Calculated properties

When a layer of atomic F on the Cu(111) surface (5.9 F atoms/nm²) is calculated with BEEF-vdW on rescaled rev-vdW-DF2 geometries (remark: the same calculation in rev-vdW-DF2 missed its lab check on pure metals), the mean adsorption energy per F atom (F taken from gaseous HF minus ½ H2, negative if exothermic) is -0.24 eV.
We ran BEEF-vdW on rescaled rev-vdW-DF2 geometries on a layer of atomically adsorbed F on the Al-terminated RuAl(100) face (F areal density 9.8 atoms nm⁻²) (remark: the same calculation in rev-vdW-DF2 missed its lab check on pure metals) and found that its mean adsorption energy per F atom (F taken from gaseous HF minus ½ H2, negative if exothermic) is -1.72 eV.
We ran BEEF-vdW on rescaled rev-vdW-DF2 geometries on a chemisorbed atomic F layer on the Mo(100) surface (F areal density 10.1 atoms nm⁻²) (remark: the same calculation in rev-vdW-DF2 missed its lab check on pure metals) and found that its mean adsorption energy per F atom (F taken from gaseous HF minus ½ H2, negative if exothermic) is -1.56 eV.
When an atomic F adlayer on the stepped Rh(211) surface (F areal density 5.6 atoms nm⁻²) is calculated with RPBE on rescaled rev-vdW-DF2 geometries (remark: the same calculation in rev-vdW-DF2 missed its lab check on pure metals), the mean adsorption energy per F atom (F taken from gaseous HF minus ½ H2, negative if exothermic) is 0.05 eV.